DFT results

## ordered In0.25Ga0.75Sb (space group No. 160), Se_Sb center (site 2 of 4), 1 in every 16 substituted
PBE results
remark: doubtful
substitution energy: -0.22 eV

## Ag3Zn (space group No. 221)
PBEsol results
remark: doubtful
density of states within about 0.2 eV of the Fermi level: 0.266 states/eV per atom

## Cu3Au-type Pt3In, Ag_In center, 1 in every 8 substituted
optB88-vdW results
remark: doubtful: it includes the strain energy of another functional's geometry
substitution energy: 1.68 eV

## ordered In0.5Al0.5As (space group No. 164), Sn_As center, x_Sn = 25%
r²SCAN+D3(BJ) results
density of states within about 0.4 eV of the Fermi level: 0.288 states/eV per atom